Within PBEsol, the (0001) face of ω-zirconium (d_slab = 8.3 Å) is found to have a work function φ of 3.54 eV. Experimentally, Zr (P63/mmc) has a work function of 4 eV (approximate mid-value of reported values).
Within r²SCAN, the (11-20) face of hexagonal TaVN2 (P-6m2) (d_slab = 8.5 Å) is found to have a work function φ of 4.10 eV.
A sheet of monoclinic Hf2P3I3 (Pm) (1-layer-thick film) was studied in PBE+D3(BJ) (remark: doubtful), where its work function φ equals 5.11 eV.
Within LDA, a (001) film of In (about 11 Å thick, with Cu for the outermost In) is found to have a work function φ of 4.33 eV.
Within PBE+D3(BJ), a sheet of tetragonal CuSnO2 (P4mm) (1-layer-thick film) (remark: doubtful) is found to have a work function φ of 5.06 eV.
The (010) face of orthorhombic WCrGe2Si2 (Amm2) (d_slab = 6.9 Å) was studied in r²SCAN (remark: doubtful), where its work function φ equals 4.31 eV.
The (001) face of FeSi-type cobalt monosilicide (d_slab = 6.6 Å) was studied in PBE, where its work function φ equals 4.55 eV. As measured, CoSi (P213) has a work function of 4.87 eV (polycrystal).
The (11-20) surface of Ag2GaSn (P-6m2) (8.1 Å film) was studied in PBEsol, where its work function φ equals 4.11 eV.
Within PBEsol, a (11-20) film of hafnium metal (ca. 10 Å thick, outermost hafnium exchanged for zirconium) is found to have a work function φ of 3.12 eV.
Within PBEsol, the (100) face of orthorhombic TiTa (Cmmm) (d_slab = 4.9 Å) is found to have a work function φ of 3.69 eV.
The (10-11) face of trigonal tellurium (d_slab = 5.3 Å) was studied in PBE, where its work function φ equals 4.54 eV. In experiments on Te (hexagonal, P3121), the work function is 4.95 eV.
A P-on-Se substitution in a sheet of iron monoselenide (5.56% P doping) was studied in PBE (remark: doubtful), where its work function φ equals 4.35 eV.
The (010) face of TiSi2-type titanium digermanide (d_slab = 10.8 Å) was studied in PBE+rVV10L, where its work function φ equals 4.62 eV.
The (11-20) face of nickeline (nickel monoarsenide) (P63/mmc) (d_slab = 9.1 Å) was studied in revPBE+SOC, where its work function φ equals 4.74 eV.
The (0001) face of hcp nickel (P63/mmc) (d_slab = 22.1 Å) was studied in PBEsol, where its work function φ equals 5.22 eV. In experiments on Ni (Fm-3m), the work function is 5 eV (approximate, surface before oxidation).
The (11-20) face of hexagonal Y2In (P63/mmc) (d_slab = 8.0 Å) was studied in vdW-DF-C09, where its work function φ equals 3.15 eV.